First-principles data

We ran r²SCAN+rVV10 on a loss peak (mostly the C-H stretch of CH3 bonded to N; the 3rd highest in wavenumber of 3 such) in the infrared difference spectrum (after less before, reacting groups only, field normal to the surface, 20 cm-1 line width) of the step NMe2* → MeN=CH2* + H* (earlier: NMe2 is adsorbed alone) on bare ruthenium (0001) substrate (1.0 nm² surface cell) (remark: not checked against measurements; the product may have lower forms) and found that its infrared (IR) absorption intensity lost per simulation cell, as for one line of the same height is 10 km/mol.

We ran r²SCAN+rVV10 on a loss peak (mostly the scissor of NH2 bonded to Si; the lower in wavenumber of 2 such) in the infrared difference spectrum (after less before, reacting groups only, field normal to the surface, 20 cm-1 line width) of the step N-H* + SiMe3(NMe2) → N-SiMe3* + HNMe2 on a-Si3N4 with NH2 and NH surface densities of 4.3 and 4.3 nm⁻² (1.2 nm² surface cell) (remark: not checked against measurements; one small patch, and a learned potential made the glass; the product may have lower forms) and found that its infrared (IR) absorption intensity lost per simulation cell, as for one line of the same height is 8.1 km/mol.